## amorphous Al$_{2}$O$_{3}$ (OH density 7.2 nm⁻²) bearing the surface product of Mo(C$_{6}$H$_{6}$)$_{2}$ → Mo(C$_{6}$H$_{6}$)* + C$_{6}$H$_{6}$, reaction Mo(C6H6)* + H2 → MoH(C6H6)* + H* (with that H on an atom that held the fragment), surface cell area 1.11 nm², p = 10 Pa
transition-state theory on HSE06-D3(BJ)//r²SCAN+rVV10 results
remark: not checked against measurements; a lower path may exist; one patch of a glass that a learned potential made; the precursor's own reaction is doubtful; the product can fall back, so it assumes a further step that takes 1 s; the saddle may be that of another motion; the slab has a lower form; with estimated vibrations
log10 of the net rate per site in s⁻¹, ignoring competing reactions (150 °C): -20.1
log10 of the net rate per site in s⁻¹, ignoring competing reactions (250 °C): -18.4
log10 of the net rate per site in s⁻¹, ignoring competing reactions (350 °C): -17.2
log10 of the net rate per site in s⁻¹, ignoring competing reactions (450 °C): -16.4